DFT results

Compound, Space group, Case, Method, Remark, Result
Hf2N4RbTa (0001), "P-6m2, #187", -, r2SCAN+rVV10, may be polar, surface energy 1.92 J/m²
Al6C3N2 (0001), "R-3m, #166", -, r2SCAN, "on (0001), C next to Al, H to C", energy of CH4's fragments side by side in r2SCAN 0.68 eV
Ga8Li5NaSb2Te12, "P1, #1", -, HSE06, -, computed band gap 1.95 eV
Bi2In13Se21, "P-3, #147", -, r2SCAN+rVV10, -, bulk modulus 39 GPa
GaOPSr, "R3m, #160", -, r2SCAN+rVV10, -, shear modulus 39 GPa; Young's modulus 99 GPa
CoLi7O16, "C2/m, #12", -, r2SCANh, -, density 2.89 g/cm³; energy above competing phases 110 meV/atom
BeK2S4Si, "C2, #5", -, HSE06, -, computed band gap 4.29 eV
C4HfTiW2, "P-3m1, #164", dilute limit of Cu doping, r2SCAN, -, heat of solution of Cu 2.83 eV; heat of solution of Cu at saturation 2.83 eV; change of volume by one atom of Cu -3.9 Å³; excess of the heat at saturation over that from the element 0.00 eV
inverse perovskite Ba3OPb, -, -, r2SCAN+rVV10, -, bulk modulus 41 GPa
B4HfPbTa3, "Immm, #71", -, r2SCAN, -, volume 13.6 Å³ per atom
Ge4Na22S9, "P1, #1", -, r2SCAN, -, net magnetic moment 0.00 μB per atom
Pb4O3I2, Pbam, -, r2SCAN+rVV10, -, net magnetic moment 0.00 μB per atom
As4Be2GeSi, "Pc, #7", -, DD-r2SCANH with spin-orbit coupling, -, computed band gap 1.34 eV
Mg30SnTe32, P-43m, -, r2SCAN+rVV10, -, density 3.86 g/cm³; energy above competing phases 35 meV/atom; cohesive energy 3.15 eV/atom
double perovskite La2NiO6Pt (11-3), -, -, r2SCAN, -, surface energy 1.47 J/m²
orthorhombic MnNiSi, -, elements: metals, r2SCAN, -, energy of the cheapest swap of two unlike atoms 1.47 eV
Ir6O (0001), "P-3m1, #164", slab: large, r2SCAN, -, adsorption energy of H by r2SCAN -0.57 eV; adsorption energy of CH3 by r2SCAN 0.23 eV; adsorption energy of H less that of CH3 by r2SCAN -0.81 eV
CLu2ScSi, "Cmcm, #63", -, r2SCAN, -, density 7.54 g/cm³; cohesive energy 5.65 eV/atom; states at Fermi level 0.391 per eV per atom
AgCdCuGeSe4, "I-4, #82", -, r2SCAN+rVV10, -, formation energy -0.37 eV per atom
Ge6SiSn, "I-42m, #121", -, HSEsol, -, formation energy 0.03 eV per atom
Si15C12N4, I-43m, neutral N vacancy, r2SCAN, -, change of the net moment by a vacancy 0.62 μB
H6LiRb2Y, "Fm-3m, #225", -, r2SCAN, -, formation energy -0.36 eV per atom
GdI4Na, "P2/m, #10", -, r2SCAN, -, largest atomic moment 7.00 μB; magnetisation 0.00 T; lead of parallel spins over the best other order -0.7 meV per magnetic atom
InO10Tl3Zr2, "P2_1/m, #11", -, r2SCAN, -, formation energy -1.98 eV per atom
Ba3Pd2, "Pnnm, #58", -, r2SCAN, -, volume 36.9 Å³ per atom
As4GeSnZn2, "I-4, #82", H_{i}, "the study of a defect (r2SCAN, against HSE06's band edges)", -, "defect's formation energy in mid-gap, under the growth that favours it 1.61 eV"
Ag16Al8B7PSe32, "P-4, #81", -, r2SCANh, -, formation energy -0.44 eV per atom
Y5HfN6, C2/m, -, r2SCAN, -, formation energy -1.98 eV per atom
As3OsPt3Sb3Te2, "R3, #146", -, r2SCAN+rVV10, -, density 10.71 g/cm³; cohesive energy 4.43 eV/atom; states at Fermi level 0.218 per eV per atom
NbPdSTa6, "P4/nmm, #129", -, rev-vdW-DF2, -, volume 17.2 Å³ per atom
ScRu2Ga, Fm-3m, (210) surface, r2SCAN, -, work function 4.05 eV
HfN3Zr2, "I4/mmm, #139", -, PBEsol, -, net magnetic moment 0.00 μB per atom